Task: estimate the LDA result for ZrMoO4(100) surface [Cmmm] (d_slab = 13.4 Å) (remark: doubtful: a missing or small moment may come from starting with too little spin, or none).
Answer: magnetization M 0.00 Bohr magnetons per atom

Task: estimate the GAM result for a (101)-cut slab of Sc5Cu4Al (roughly 13 Å in thickness, a {510} face of the cubic parent, outermost copper substituted with palladium).
Answer: magnetization M 0.04 Bohr magnetons per atom